Computed values

| Crystal | System | Functional | Remark | ω_harm (intensity-weighted mean) [cm^-1] |
|---|---|---|---|---|
| (101)-oriented alpha-cristobalite SiO2 with 4.9 Q3 Si-OH surface sites per nm² | band of the scissor of CH2 bonded to C and O (2 modes per cell) at the reacting site after the step O-HfCl3* + glycol → O-HfCl2(OCH2CH2OH)* + HCl (earlier: HfCl4 binds at O-H and loses Cl as HCl), cell covering 1.6 square nanometres | r²SCAN+rVV10 | such values missed their lab check in r2SCAN+rVV10; the product may have lower forms | 1487 |